Calculated properties

| Compound | System | Method | Remark | Adsorption energy (negative if bound) [eV] |
|---|---|---|---|---|
| AlCl₃ on F-functionalized α-cristobalite SiO₂(101) (4.9 F per nm²) | coverage 0.61 per nm², intact | rev-vdW-DF2//r²SCAN+rVV10 | not checked against measurements; counts from the monomer, though the vapour can be largely dimers | -0.55 |